Computed values

At the PBEsol level, Ba3 Cu6 Ge2 Si1 (space group C2/m, #12) (C2/m configuration, 56% heteroatomic pairs) shows a density of electronic states g(E) within roughly 0.4 eV on either side of the Fermi level of 0.453 states/eV per atom and a total energy minus that of the C2/m configuration in which 67% of pairs are unlike of -0.049 meV per atom.
According to PBEsol, CmPt2 (space group Fd-3m) (at 12 GPa) has an atomic volume of 17.5 Å³ per atom.